Calculated properties

HSE06 (partly with r²SCAN force constants) + T-matrix and Boltzmann transport run on zinc-blende InP, Sn(In) center, q = +1, defect density 1×10²⁰ cm⁻³, without phonon-carrier scattering (remark: the same calculation in r2SCAN missed its lab check on dopants that give free carriers; the defect's scattering is probably a little low) finished: κ_L (300 K, defect IFC perturbation only) = 59.0 W/(m K)
PBEsol run on ilmenite modification of YScO3, stress σ = 0 (remark: not checked against measurements; the ilmenite-type cell's phonons weren't tested) finished: relative phase energy E − E(perovskite) = 216.2 meV per formula unit
r²SCAN on HSE06 geometries run on alpha-quartz SiO2 in P3221, Al on Si's site next to F on O's site, charge -1, spin 1/2, about C1 symmetry, nucleus: F with 1 Al at 1.76 Å, part of the defect, 2.08 Å from the atom with the most spin (remark: this charge is never the stable one; in a test radical the isotropic part was over 25% off the all-electron value) finished: ¹⁹F isotropic hfc constant = 998 MHz, ¹⁹F dipolar hyperfine coupling T (A∥ = A_iso + 2T) = 215 MHz
r²SCAN+rVV10 run on Hf0.5Zr0.5O2 (polar orthorhombic Pca2₁) doped with Y on 6.25% of the cation sublattice and charge-balanced by vacancies on 1.56% of O sites, (001) film, in-plane biaxial strain -1%, a single quasi-random Hf15Zr15Y2O63 configuration, best (lowest) unconstrained path found for reversing P in 32 f.u. finished: saddle-point volume per cation site = 33.52 Å^3, computed E_g (at the transition state) = 4.07 eV
transition-state theory on RPBE//r²SCAN+rVV10 run on clean GaN (10-10), reaction N2H4(g) → NH2* + NH2* (dissociative adsorption; NH2 goes to the Ga atom and NH2 to the N atom) at two top atoms that surface each other across a trough (bare Ga and bare N), slab model with a 1.32 nm² lateral cell (remark: r2SCAN+rVV10 missed its lab check on barriers) finished: decadic logarithm of the rate per available site in 1/s, from the gas phase over the barrier, at 1 Torr and 700 °C = -3.1, decadic logarithm of the rate per available site in 1/s, from the gas phase over the barrier, at 1 Torr and 900 °C = -2.1, decadic logarithm of the rate per available site in 1/s, from the gas phase over the barrier, at 1 Torr and 1100 °C = -1.3, log₁₀ of the first-order rate constant for reaction from the adsorbed state, in s⁻¹, at 700 °C = 3.3, log₁₀ of the first-order rate constant for reaction from the adsorbed state, in s⁻¹, at 900 °C = 5.3, log₁₀ of the first-order rate constant for reaction from the adsorbed state, in s⁻¹, at 1100 °C = 6.7
LAK on r²SCAN geometries run on amorphous InGaZnO_x (In/Ga/Zn molar ratio 2/1/2), O atom (bonded to 2 In, 1 Ga and 1 Zn at 2.02 to 2.12 Å), defect-free quenched configuration #2 (remark: such values missed their lab check; a learned potential made the glass) finished: ¹⁷O quadrupole coupling constant (C_Q) = -1.32 MHz
binary-encounter-Bethe (BEB) theory on Hartree-Fock orbitals with an ωB97M-V threshold run on gaseous Rh(NH2)(chd), name: amido(1,3-cyclohexadiene)rhodium (remark: not checked against measurements; Hartree-Fock's electronic state may differ from DFT's) finished: Maxwellian electron-impact ionization rate coefficient at T_e = 2 eV = 1e-15 m³/s, Maxwellian electron-impact ionization rate coefficient at T_e = 3 eV = 6.1e-15 m³/s, Maxwellian electron-impact ionization rate coefficient at T_e = 5 eV = 3.4e-14 m³/s, Maxwellian electron-impact ionization rate coefficient at T_e = 10 eV = 1.6e-13 m³/s
r²SCAN+rVV10//rev-vdW-DF2 run on the reaction RuCl* → Ru* + Cl* on Ru(0001) (remark: the same calculation in rev-vdW-DF2 missed its lab check) finished: forward activation barrier from the adsorbed reactant = 0.39 eV
ωB97M-V//ωB97X-D3(BJ) run on F loss from OsO3F⁺ to give OsO3⁺ in the gas phase (remark: not checked against measurements; unsure, as CCSD(T) disagrees) finished: energy of dissociation at 0 K = 4.21 eV
ωB97X-D3(BJ) run on gaseous SiH2FI, name: fluoroiodosilane finished: stockholder (Hirshfeld) charge on Si = 0.38 e, net charge on each H atom from Hirshfeld population analysis = -0.06 e, stockholder (Hirshfeld) charge on F = -0.20 e, stockholder (Hirshfeld) charge on I = -0.06 e
r2SCAN run on amorphous InGaZnO4 (cooled at 270 K/ps), In atom (bonded to 5 O; 3.99 Å from the defect) at an O vacancy (charge 0; the missing O was bonded to 2 In and 1 Zn; nearest metals Zn at 1.7 Å, In at 1.8 Å, In at 2.3 Å, Ga at 3.2 Å and Ga at 3.2 Å) (remark: not checked against measurements; a learned potential made the glass; with the core hole its sign may differ) finished: In 1s BE shift (initial state only) vs. mean In BE of the defect-free film = -0.11 eV, In 1s BE shift (initial state only, same atom, defective minus pristine) = -0.01 eV
ωB97M-V/SMD//B3LYP-D4 run on aqueous cleavage of the Si-N bond of Si(SiH3)(NH2)2-NHSiH3 (a cluster model of silicon-rich nitride) by HF, 3 additional explicit water molecules, 1 M etchant, associative mechanism (remark: this method missed its lab check) finished: complexation free energy at 25 °C (reactant complex minus separated reactants) = 8.5 kJ mol⁻¹, G(first intermediate, adduct) − G(separated reactants) at 25 °C = -46.6 kJ mol⁻¹, ΔG of the second intermediate vs. separated reactants (adduct, 25 °C) = 1.9 kJ mol⁻¹, free-energy change at 25 °C on going from the isolated reactants to the third transition state (formation of the Si-O bond) = 25.9 kJ mol⁻¹, Gibbs free energy change for forming the third intermediate (adduct) from the isolated reactants at 25 °C = -46.9 kJ mol⁻¹, free energy of the adduct INT4 relative to the isolated reactants at 25 °C = -12.6 kJ mol⁻¹